First-principles data

perovskite BaTiO₃ where K substitutes for 4 Ba and Ta substitutes for 4 Ti, per 8 formula units, one quasi-random cell, stress-free, space group Cc
functional: r2SCAN+rVV10
remark: not checked against measurements
effective coordination number (ECoN) of K: 11.9
largest deviation of K from its ideal lattice site: 0.08 Å
mean distance between titanium and its coordinating neighbours: 1.942 Å
shortest Ti bond length: 1.797 Å
effective coordination number (ECoN) of Ti: 4.9
largest deviation of Ti from its ideal lattice site: 0.22 Å